Computed values

At the rSCAN level, CdSnTe2 [R-3m] (on the lattice of MgSnTe2) shows a DOS near E$_{F}$ (about ±0.2 eV) of 0.224 states/eV per atom and a ⟨v$_{F}$⟩ of 5.895 10⁵ m/s.
At the r2SCAN level, ZrGeO4 [I41/a] (+3% biaxial strain in the (001) plane) shows a strain along the (001) plane normal of -2.465 %.
At the PBEsol level, SnPbGe$_{3}$Si$_{3}$ [No. 6] (-0.8% biaxial strain in the (001) plane) shows a longest Ge bond length in the first coordination shell of 2.644 Å and a strain along the (001) plane normal of 0.427 %.
At the r2SCAN level, Ti2Se3 [R-3c] (+0.5% biaxial strain in the (0001) plane) shows a strain along the (0001) plane normal of -0.382 %.